PBEsol+DMFT predicts that Fe3 S4 Tl2 in Ibam has a maximum PM-phase persistent d-shell moment of 0.798 μ_B and an instantaneous d-shell moment (maximum over sites) of 1.967 μ_B.
PBEsol+DMFT gives NiZnAs in F-43m a maximum PM-phase persistent d-shell moment of 0.049 μ_B and an instantaneous d-shell moment (maximum over sites) of 0.944 μ_B.
PBEsol+DMFT predicts that ordered FeCo2Si0.5Ge1.5 in Pmm2 has a maximum PM-phase persistent d-shell moment of 1.905 μ_B and an instantaneous d-shell moment (maximum over sites) of 2.345 μ_B.
PBEsol+DMFT predicts that Fe2 Mn2 Pd3 in Imm2 has a maximum PM-phase persistent d-shell moment of 2.828 μ_B and an instantaneous d-shell moment (maximum over sites) of 3.224 μ_B.
PBEsol+DMFT gives a Pd_V^0 center (next to 8 Pd and 4 V) in Pd5 V3 in Cmmm (supercell of 32 atoms) (remark: doubtful: the result may owe much to the strain of another method's geometry) a maximum PM-phase persistent d-shell moment of 1.538 μ_B and an instantaneous d-shell moment (maximum over sites) of 2.409 μ_B.
PBEsol+DMFT predicts that a Ru_Fe center in Fe1 In5 Sc1 in Pmmm (1/4 substitution) has a maximum PM-phase persistent d-shell moment of 1.485 μ_B and an instantaneous d-shell moment (maximum over sites) of 2.135 μ_B.
PBEsol+DMFT predicts that an In_Ga center in Fe5 Ga1 in C2/m (1/4 substitution) has a maximum PM-phase persistent d-shell moment of 2.260 μ_B and an instantaneous d-shell moment (maximum over sites) of 2.585 μ_B.
PBEsol+DMFT predicts that an Al_Fe center in Fe4 Hf1 Ta1 in F-43m (1/16 substitution) has a maximum PM-phase persistent d-shell moment of 0.907 μ_B and an instantaneous d-shell moment (maximum over sites) of 2.009 μ_B.
PBEsol+DMFT predicts that Pt substituting for Pd in ZrPd2O6 in P-31m (1 in 6) has a maximum PM-phase persistent d-shell moment of 0.042 μ_B and an instantaneous d-shell moment (maximum over sites) of 1.101 μ_B.
PBEsol+DMFT gives Ru substituting for Al in NiAs-type AlP in P63/mmc (1 in 18) a maximum PM-phase persistent d-shell moment of 0.059 μ_B and an instantaneous d-shell moment (maximum over sites) of 1.358 μ_B.
PBEsol+DMFT gives a Cr_Ni center in B2 NiAl (12.5% Cr-doped) a maximum PM-phase persistent d-shell moment of 0.810 μ_B and an instantaneous d-shell moment (maximum over sites) of 2.071 μ_B.
PBEsol+DMFT predicts that a V_Mg^0 center in In3 Mg2 S8 Ti1 in R-3m (supercell of 28 atoms) has a maximum PM-phase persistent d-shell moment of 0.047 μ_B and an instantaneous d-shell moment (maximum over sites) of 1.368 μ_B.
PBEsol+DMFT gives a V_As^0 center (site 3 of 3) in As4 Co3 La2 Pt1 in P-4m2 (supercell of 30 atoms) a maximum PM-phase persistent d-shell moment of 1.125 μ_B and an instantaneous d-shell moment (maximum over sites) of 1.696 μ_B.
PBEsol+DMFT gives the Co4 Fe1 Ni8 (100) surface in C2/m (3.9 Å thick film) a maximum PM-phase persistent d-shell moment of 2.455 μ_B and an instantaneous d-shell moment (maximum over sites) of 2.704 μ_B.
PBEsol+DMFT predicts that Se4 V5 in I4/m has a maximum PM-phase persistent d-shell moment of 0.379 μ_B, an instantaneous d-shell moment (maximum over sites) of 1.938 μ_B and a mass enhancement m*/m of 1.419.
PBEsol+DMFT predicts that Hf3MoC2N2 in C2 has a maximum PM-phase persistent d-shell moment of 0.220 μ_B, an instantaneous d-shell moment (maximum over sites) of 1.738 μ_B and a mass enhancement m*/m of 1.143.
PBEsol+DMFT gives Re substituting for Mn in MnFeSi2 in Fm-3m (1 in 8) a maximum PM-phase persistent d-shell moment of 0.298 μ_B and an instantaneous d-shell moment (maximum over sites) of 1.781 μ_B.
PBEsol+DMFT predicts that a (0001) film of CrAl3 (about 9 Å thick, with In for the outermost Al) has a maximum PM-phase persistent d-shell moment of 2.939 μ_B and an instantaneous d-shell moment (maximum over sites) of 3.324 μ_B.
PBEsol+DMFT gives a V_Mo^0 center (next to 2 Co, 10 Mo and 2 Ti) in Co1 Mo6 Ti1 in C2/m (supercell of 24 atoms) a maximum PM-phase persistent d-shell moment of 0.892 μ_B and an instantaneous d-shell moment (maximum over sites) of 1.778 μ_B.
PBEsol+DMFT predicts that the (001) surface of NiCr2S4 in C2/m (15.4 Å film) has a maximum PM-phase persistent d-shell moment of 2.769 μ_B and an instantaneous d-shell moment (maximum over sites) of 3.084 μ_B.
PBEsol+DMFT predicts that an Au_Ir center in Ga1 Ir1 Mn1 Pt1 in I-4m2 (1/8 substitution) has a maximum PM-phase persistent d-shell moment of 3.712 μ_B and an instantaneous d-shell moment (maximum over sites) of 3.848 μ_B.
PBEsol+DMFT gives a S_Se center in Ag2 Ba2 Ni1 O2 Se2 in I4/mmm (1/8 substitution) a maximum PM-phase persistent d-shell moment of 1.654 μ_B and an instantaneous d-shell moment (maximum over sites) of 1.738 μ_B.
PBEsol+DMFT gives T′-La2CuO4 a maximum PM-phase persistent d-shell moment of 0.151 μ_B and an instantaneous d-shell moment (maximum over sites) of 0.727 μ_B.
PBEsol+DMFT predicts that a (10-10) film of Hf2AlB6 (about 9 Å thick ({11-20} on the underlying hexagonal axes), with Ti for the outermost Hf) has a maximum PM-phase persistent d-shell moment of 0.198 μ_B, an instantaneous d-shell moment (maximum over sites) of 1.582 μ_B and a mass enhancement m*/m of 1.109.
PBEsol+DMFT predicts that B19 TiPt in Pmma has a maximum PM-phase persistent d-shell moment of 0.211 μ_B, an instantaneous d-shell moment (maximum over sites) of 1.615 μ_B and a mass enhancement m*/m of 1.201.
PBEsol+DMFT predicts that Ga3 V1 in I4/mmm has a maximum PM-phase persistent d-shell moment of 0.244 μ_B, an instantaneous d-shell moment (maximum over sites) of 1.895 μ_B and a mass enhancement m*/m of 1.318.
PBEsol+DMFT gives a Mo_Zr center in Hf2 S3 Se3 Zr1 in R3 (1/4 substitution) a maximum PM-phase persistent d-shell moment of 1.760 μ_B and an instantaneous d-shell moment (maximum over sites) of 2.324 μ_B.
PBEsol+DMFT predicts that a V_Pt^0 center in Co6 Ir1 Pt1 in Pmmm (supercell of 32 atoms) has a maximum PM-phase persistent d-shell moment of 0.979 μ_B and an instantaneous d-shell moment (maximum over sites) of 1.675 μ_B.
PBEsol+DMFT predicts that Al3 B2 Fe5 in P4/mbm has a maximum PM-phase persistent d-shell moment of 0.689 μ_B and an instantaneous d-shell moment (maximum over sites) of 1.764 μ_B.
PBEsol+DMFT predicts that 2H-BaNiO3 in P6_3/mmc has a maximum PM-phase persistent d-shell moment of 0.052 μ_B and an instantaneous d-shell moment (maximum over sites) of 1.183 μ_B.
PBEsol+DMFT predicts that a V_Cl^0 center (site 2 of 3) in Ca1 Cl6 Mn1 in C2 (supercell of 32 atoms) has a maximum PM-phase persistent d-shell moment of 4.049 μ_B and an instantaneous d-shell moment (maximum over sites) of 4.147 μ_B.
PBEsol+DMFT predicts that a V_Ca^0 center in Ba1 Bi1 Ca1 Cu1 O5 in P4mm (supercell of 36 atoms) (remark: doubtful: the cells may be in different spin or electronic states, so their differences needn't come from the stated change) has a maximum PM-phase persistent d-shell moment of 0.526 μ_B and an instantaneous d-shell moment (maximum over sites) of 0.893 μ_B.